chlorine-passivated Si(100)-2×1 surface with one chlorine atom on each dimer atom, etch step (*Si)2(*SiCl)SiCl + HCl(g) → (*Si)(*SiCl)SiCl2 + *SiH (HCl breaking the Si-Si back bond; doped with As; As in place of a subsurface Si, two bonds from the site), simulation box with 1.18 nm² in-plane area by RPBE//r²SCAN+rVV10 (remark: r2SCAN+rVV10 missed its lab check on barriers; a lower path may exist; a state is metallic, and so sensitive to the k-mesh; for very heavy doping, and the dopant's effect is uncertain by about 0.1 eV; other bonds change too) => intrinsic activation barrier (referenced to the adsorbed reactants) 2.16 eV, E_TS (relative to separated reactants) 2.23 eV, back-reaction barrier from an intermediate 0.94 eV, effective barrier (largest energy rise from an earlier to a later state along the pathway) 2.23 eV
Ge(001)-2×1:H (otherwise fully H-covered) at +1.5% in-plane strain, reaction B2H6(g) → BH3* + BH3(g) (dissociative adsorption) at the two atoms of one dimer (bare Ge and bare Ge), slab model with a 2.64 nm² lateral cell by rev-vdW-DF2//r²SCAN+rVV10 (remark: r2SCAN+rVV10 missed its lab check on barriers; a lower path may exist; no saddle was found) => transition-state energy relative to the adsorbed state 1.35 eV, overall energy barrier including desorption (largest rise from any state to a later one) 1.35 eV
α-cristobalite SiO2(101) with 4.9 single Si-OH groups per nm², reaction O-SnMe(NMe2)2* + O3 → O-Sn(NMe2)2(OOOMe)* (oxidant's insertion; following O-H* + SnMe(NMe2)3 → O-SnMe(NMe2)2* + HNMe2; the grafted Sn is bonded to one O of the surface), slab model with a 1.63 nm² lateral cell by rev-vdW-DF2//r²SCAN+rVV10 (remark: not checked against measurements; a spin crossing wasn't calculated; a structure isn't fully relaxed; its electronic state is in doubt; one determinant describes ozone poorly; the surface has already gained unpaired spins) => transition-state energy relative to the adsorbed state 0.94 eV
β-Si3N4(0001) surface with 6.0 Cl atoms and 6.0 NH groups per nm², etch step (*N)SiCl3 + HF(g) → *NH + SiCl3F(g) (HF breaking the last Si-N back bond; once the site has reacted with 2 HCl), simulation box with 1.50 nm² in-plane area by rev-vdW-DF2//r²SCAN+rVV10 (remark: r2SCAN+rVV10 missed its lab check on barriers; a higher saddle may lie on the way; includes the strain of a crowded layer) => intrinsic activation barrier (referenced to the adsorbed reactants) 0.70 eV, E_TS (relative to separated reactants) 0.45 eV, reverse activation energy relative to the adsorbed products 2.36 eV, overall energy barrier (largest increase from any state to a subsequent one, including desorption) 0.70 eV